Simulation summary

Crystal, Space group, System, Theory, Result, experiment
BiSbTe3, "R3m, No. 160", "sheet, layer number N = 1", LDA, hole eff. mass (directional harmonic avg.) 0.356 mₑ, -
TiSn3S3Se5, "P3m1, No. 156", -, PBE+D3(BJ), computed largest energy gap near the Fermi level 0.239 eV; computed gap between the highest occupied and lowest unoccupied levels 0.239 eV, -
Mg2SnGeO6, "R3, No. 146", -, PBE, cell length a 5.180 Å; c 13.79 Å, -
rock-salt RbCl, Fm-3m, -, HSE06, computed largest energy gap near the Fermi level 6.382 eV; computed gap between the highest occupied and lowest unoccupied levels 6.382 eV, band gap 8.3 eV